We ran DFT-PBE on tetragonal Ta2SrPbO6 (space group P4/mmm) and found that its average volume per atom is 13.5 Å³ per atom.

When Mg6P3As (space group R-3m) is calculated with DFT-PBEsol, the average volume per atom is 21.9 Å³ per atom.

When tetragonal CoBiS3 (space group P4mm) ([001] axis strained by +2%, remaining dimensions unchanged) is calculated with DFT-PBEsol, the average nearest-neighbour interatomic distance is 2.310 Å, the shortest Bi–neighbor distance in the first coordination shell is 2.824 Å and the largest Bi–ligand distance in the first coordination shell is 3.054 Å.

When CaFe2TiO6 (space group R3) is calculated with MACE-MPA-0 (machine-learned potential), the Voigt–Reuss–Hill shear modulus is 60.17 GPa, the E_VRH is 159.9 GPa, the C11 is 258.8 GPa, the C12 is 134.5 GPa, the C13 is 96.42 GPa and the C33 is 235.1 GPa.

When rhombohedral SnSiGe2 (space group R3m) (+1.2% [0001] uniaxial strain) is calculated with DFT-PBEsol, the average volume per atom is 25.0 Å³ per atom.

When Hf4CN3 (space group I4/mmm) is calculated with DFT-r2SCAN, the mean density of states in a window of roughly ±0.4 eV centred on EF is 0.237 states/eV per atom and the ΔE relative to the C2/m ordered structure (46% unlike pairs) is -0.337 meV atom⁻¹.

When B2 AgMg (ε_biax = +3% in the (001) plane) is calculated with DFT-PBE, the lowest zone-center optical phonon frequency (negative if imaginary) is 180.5 cm⁻¹.

When monoclinic ReMoS4 (space group Pm) (-0.5% [100] uniaxial strain) is calculated with r2SCAN+D3(BJ), the mean density of states in a window of roughly ±0.2 eV centred on EF is 0.498 states/eV per atom, the elastic strain energy is 0.211 meV atom⁻¹ and the uniaxial stress σ (positive in tension) is -0.706 GPa.